Computed values

| Compound | Space group | System | Theory | Remark | Result |
|---|---|---|---|---|---|
| the reactant complex of the gas-phase ligand exchange NiCp(NO) + AlCl3 → NiCl(NO) + AlCpCl2 | - | singlet | PW6B95-D3(BJ)//ωB97X-D3(BJ) | not checked against measurements; spin-contaminated | relative enthalpy at 298 K (vs. separated reactants) -49.7 kJ/mol |
| amorphous ternary oxide containing indium and gallium in a mole ratio of 3 to 1 | - | In atom (bonded to 5 O at 2.07 to 2.21 Å), defect-free, quenched sample 5 | r2SCAN with semicore states | such values missed their lab check, which had only other elements; a learned potential made the glass; the sign means little, as η is near 1 | ¹¹⁵In quadrupolar coupling constant C_Q 265 MHz |
| iridium interstitial in amorphous ZrO$_{2}$ | - | charge 0, mean over cells' lowest sites | HSE06 on r2SCAN geometries | not checked against measurements; a learned potential made the glass | incorporation energy relative to an isolated Ir atom -3.11 eV |
| F on O's site in amorphous InGaZnO4 of low density (5.53 g/cm³) | - | at an O site originally bonded to Ga at 1.83 Å, Zn at 1.98 Å, In at 2.16 Å, Zn at 2.49 Å | HSE06 hybrid DFT | a learned potential made the glass; not checked against measurements; one site in one model | Fermi level, counted upwards from the conduction band minimum, at which the ion takes two electrons and parts into a neutral O vacancy and a distant ion (charge +1) 0.58 eV |
| cubic scandium oxide | - | Zr atom occupying a Sc lattice site (Zr$_{Sc}$), on the Sc site with 6 O neighbours at a mean 2.12 Å, net spin 0 μB at charge +1 and 1 μB at charge 0 | HISS | one charge is never the lowest (negative U); from an extrapolated curve; such values missed their lab check | lattice relaxation energy in charge state 0, starting from the relaxed structure of charge state +1 1.21 eV; electron–phonon coupling strength (Huang–Rhys factor) in charge state 0, from the geometry of charge state +1 27 |
| ruthenium | Fm$\bar{3}$m | in biaxial tension in (111), equal strains in the plane, free along its normal | RPBE | - | average in-plane true stress at 0.8% biaxial strain 5.11 GPa; average in-plane true stress at 2% biaxial strain 12.0 GPa |
| Hf(HI)NI2* → HfNI2* + HI* on Hf/N-terminated HfN(100) | - | - | harmonic transition-state theory on optB88-vdW//rev-vdW-DF2 | the same calculation in rev-vdW-DF2 missed its lab check on barriers; freeing the products takes more than this barrier; a reactant or product has no intact minimum | log10 k$_{fwd}$ (s⁻¹) at 200 °C 10.9; log10 k$_{fwd}$ (s⁻¹) at 300 °C 11.2; log10 k$_{fwd}$ (s⁻¹) at 400 °C 11.4 |
| reaction of gaseous TiBr$_{4}$ with 2 SiH$_{3}$Cl(g) to give solid TiSi$_{2}$, 4 HBr(g) and 2 HCl(g) | - | - | r2SCAN+rVV10//rev-vdW-DF2 | this method missed its lab check, putting depositions too far uphill | ΔE$_{rxn}$ (electronic) 4.71 eV; thermodynamic driving force as ΔG of reaction at 200 °C, each gas at 1 bar 2.90 eV; thermodynamic driving force as ΔG of reaction at 300 °C, each gas at 1 bar 2.55 eV; thermodynamic driving force as ΔG of reaction at 400 °C, each gas at 1 bar 2.21 eV |